Simulation summary

1. gas-phase dissociative ionization e⁻ + SnCl3(OPh) → SnCl2(OPh)⁺ (rearranged) + Cl + 2 e⁻: r2SCAN-D4//ωB97X-D3(BJ) (remark: not checked against measurements) thermochemical threshold energy at 0 K 10.93 eV
2. gas-phase ion-pair formation e⁻ + SiH3(nBu) → SiH2(nBu)⁺ + H⁻ + e⁻: CCSD(T)//ωB97X-D3(BJ) (remark: not checked against measurements) thermochemical threshold energy at 0 K 9.90 eV
3. dissociative electron capture by gaseous SiH(OH)$_{2}$ to form the SiH(OH)⁻ anion and neutral OH: ωB97M-V//ωB97X-D3(BJ) (remark: not checked against measurements) thermochemical threshold energy at 0 K 3.58 eV
4. electron-induced loss of a singly charged hydrogen cation from gas-phase Si(O)HBr leaving neutral SiOBr and 2 free electrons: PBE0-D3(BJ)//ωB97X-D3(BJ) (remark: not checked against measurements) thermochemical threshold energy at 0 K 16.94 eV
5. gas-phase ion-pair dissociation e⁻ + TaF$_{5}$(C$_{2}$H$_{4}$) → TaF$_{4}$(C$_{2}$H$_{4}$)⁺ + F⁻ + e⁻: ωB97M-V//ωB97X-D3(BJ) (remark: not checked against measurements) thermochemical threshold energy at 0 K 9.65 eV
6. the gas-phase dissociative ionization e⁻ + SbEtCl2 → SbEtCl⁺ + Cl + 2 e⁻: CCSD(T)//ωB97X-D3(BJ) (remark: not checked against measurements) thermochemical threshold energy at 0 K 11.28 eV
7. Ir⁻ + Cl channel of DEA to gaseous IrCl: r2SCAN-D4//ωB97X-D3(BJ) (remark: not checked against measurements; includes a large, rough spin-orbit shift) thermochemical threshold energy at 0 K 2.12 eV
8. gas-phase DEA reaction CHFI$_{2}$ + e⁻ → CHI$_{2}$ + F⁻: PBE0-D3(BJ)//ωB97X-D3(BJ) (remark: not checked against measurements) thermochemical threshold energy at 0 K 1.10 eV